DFT results

According to r²SCAN+rVV10, monoclinic CsRbNaCl₃ in P2₁/m, #11 has a calculated bandgap energy of 5.19 eV.
According to DFT-r2SCAN, monoclinic ScAg₃Au in Cm, #8 has a calculated bandgap energy of 0.00 eV.
At the DFT-r2SCAN level, orthorhombic Fe₆Ni₅Ir in Cmmm, #65 shows a calculated bandgap energy of 0.00 eV.
According to DFT-r2SCAN, triclinic Rb₄PoO₅ in P-1, #2 has a calculated bandgap energy of 1.38 eV.